Simulation summary

With r2SCAN, we obtain for ordered Mg1.5Zn3.5Au in R-3m an Im ε_inter at ħω = 0.5 eV of 92, an Im ε_inter at ħω = 0.75 eV of 93, an Im ε_inter at ħω = 1 eV of 86, an Im ε_inter at ħω = 1.25 eV of 68, an Im ε_inter at ħω = 1.5 eV of 42 and an Im ε_inter at ħω = 2 eV of 26.
With r2SCAN, we obtain for AuHfNbTi in P4mm an Im ε_inter at ħω = 0.5 eV of 68, an Im ε_inter at ħω = 0.75 eV of 51, an Im ε_inter at ħω = 1 eV of 43, an Im ε_inter at ħω = 1.25 eV of 25, an Im ε_inter at ħω = 1.5 eV of 22 and an Im ε_inter at ħω = 2 eV of 19.
Calculations on LaPd6Ga4 in P-6m2 with r2SCAN yield an Im ε_inter at ħω = 0.5 eV of 60, an Im ε_inter at ħω = 0.75 eV of 44, an Im ε_inter at ħω = 1 eV of 47, an Im ε_inter at ħω = 1.25 eV of 28, an Im ε_inter at ħω = 1.5 eV of 24 and an Im ε_inter at ħω = 2 eV of 17.
With r2SCAN, we obtain for MgPd5As in P4/mmm an Im ε_inter at ħω = 0.5 eV of 38, an Im ε_inter at ħω = 0.75 eV of 30, an Im ε_inter at ħω = 1 eV of 26, an Im ε_inter at ħω = 1.25 eV of 39, an Im ε_inter at ħω = 1.5 eV of 35 and an Im ε_inter at ħω = 2 eV of 23.
With r2SCAN, we obtain for LaRhIr2 in R-3m an Im ε_inter at ħω = 0.5 eV of 86, an Im ε_inter at ħω = 0.75 eV of 48, an Im ε_inter at ħω = 1 eV of 45, an Im ε_inter at ħω = 1.25 eV of 48, an Im ε_inter at ħω = 1.5 eV of 50 and an Im ε_inter at ħω = 2 eV of 35.
With r2SCAN, we obtain for La3S4 in I-43d an Im ε_inter at ħω = 3 eV of 1.5 and an Im ε_inter at ħω = 5 eV of 8.5.
With r2SCAN, we obtain for Fe4PdTa in F-43m an Im ε_inter at ħω = 0.5 eV of 81, an Im ε_inter at ħω = 0.75 eV of 87, an Im ε_inter at ħω = 1 eV of 53, an Im ε_inter at ħω = 1.25 eV of 45, an Im ε_inter at ħω = 1.5 eV of 38 and an Im ε_inter at ħω = 2 eV of 27.
With r2SCAN, we obtain for Fe3RuV4 in P4/mmm an Im ε_inter at ħω = 0.5 eV of 84, an Im ε_inter at ħω = 0.75 eV of 51, an Im ε_inter at ħω = 1 eV of 36, an Im ε_inter at ħω = 1.25 eV of 31, an Im ε_inter at ħω = 1.5 eV of 27 and an Im ε_inter at ħω = 2 eV of 21.
With r2SCAN, we obtain for MgRhSn3 in C2/m an Im ε_inter at ħω = 3 eV of 18 and an Im ε_inter at ħω = 5 eV of 6.5.
With r2SCAN, we obtain for Y2SiSe in I41/amd an Im ε_inter at ħω = 0.5 eV of 18, an Im ε_inter at ħω = 0.75 eV of 17, an Im ε_inter at ħω = 1 eV of 15, an Im ε_inter at ħω = 1.25 eV of 14, an Im ε_inter at ħω = 1.5 eV of 13 and an Im ε_inter at ħω = 2 eV of 8.6.
With r2SCAN, we obtain for BaAuGa2Ge in I4mm an Im ε_inter at ħω = 3 eV of 17 and an Im ε_inter at ħω = 5 eV of 5.7.
Calculations on NbSi4W in C2/m with r2SCAN yield an Im ε_inter at ħω = 0.5 eV of 18, an Im ε_inter at ħω = 0.75 eV of 19, an Im ε_inter at ħω = 1 eV of 15, an Im ε_inter at ħω = 1.25 eV of 9.5, an Im ε_inter at ħω = 1.5 eV of 9.2 and an Im ε_inter at ħω = 2 eV of 10.
With r2SCAN, we obtain for ScMgRh in I4mm an Im ε_inter at ħω = 3 eV of 14 and an Im ε_inter at ħω = 5 eV of 8.5.
With r2SCAN, we obtain for Ba2In3Zn in Cm an Im ε_inter at ħω = 0.5 eV of 19, an Im ε_inter at ħω = 0.75 eV of 17, an Im ε_inter at ħω = 1 eV of 20, an Im ε_inter at ħω = 1.25 eV of 24, an Im ε_inter at ħω = 1.5 eV of 26 and an Im ε_inter at ħω = 2 eV of 23.
Calculations on CGe3La5 in P63/mcm with r2SCAN yield an Im ε_inter at ħω = 3 eV of 12 and an Im ε_inter at ħω = 5 eV of 11.
Calculations on BiC2PbSc4 in P-6m2 with r2SCAN yield an Im ε_inter at ħω = 0.5 eV of 8.4, an Im ε_inter at ħω = 0.75 eV of 31, an Im ε_inter at ħω = 1 eV of 33, an Im ε_inter at ħω = 1.25 eV of 18, an Im ε_inter at ħω = 1.5 eV of 12 and an Im ε_inter at ħω = 2 eV of 17.